DFT results

crystal & space group & method & remark & mean atomic volume [Å^3/atom] \\
\hline
Ca5Ga4Ge & P4/mmm & PET-OMat-S (machine-learned potential) & doubtful: it relaxed to a cell whose proportions differ from the given one's by over 8% & 25 \\